* tetragonal La6Cu5Sb8 in I-4: DFT-r2SCAN compression modulus 70 GPa
* orthorhombic Co3Si in Cmcm: DFT-r2SCAN maximum atomic magnetic moment μ_max 1.93 Bohr magnetons, μ_0M_s 0.95 T, Fermi-level spin polarization magnitude 3 %, energy of the lowest non-ferromagnetic order relative to the ferromagnetic state 47 meV per magnetic atom
* cubic NaMoO3 in Im-3: DFT-r2SCAN mass per unit volume 4.89 g/cm³, ΔE vs. competing phases 4 meV per atom, E_coh per atom 5.24 eV per atom, DOS at E_F 0.23 per eV per atom
* tetragonal LaOs2Ge2 in I4/mmm: DFT-r2SCAN mean atomic volume 18.9 Å³ per atom
* trigonal RbY21Ni14Si14Cl14 in P-3: r2SCAN+rVV10 average surface energy γ_avg of the Wulff particle 0.25 J m⁻², area fraction of the dominant facet family in the Wulff shape 86 %, ECS flatness 10.90, elongation ratio of the Wulff shape 1, sphericity Ψ of the equilibrium particle shape 0.42
* trigonal Li2Ca2Sn2Te5 in P-3m1: DFT-r2SCAN calculated bandgap 1.06 eV
* orthorhombic OsC2O2I2 in Fdd2: a learned potential, on a structure that the potential relaxed and DFT didn't V_MLIP (MLIP-relaxed geometry, not DFT-relaxed) 21.77 Å³ per atom, MLIP formation energy (MLIP-relaxed structure, no DFT relaxation) -0.573 eV per atom, energy relative to competing phases from a machine-learning potential, on a geometry optimized with the potential but not with DFT 61 meV per atom
* orthorhombic Ti7Al13 in Pmmm: DFT-r2SCAN compression modulus 115 GPa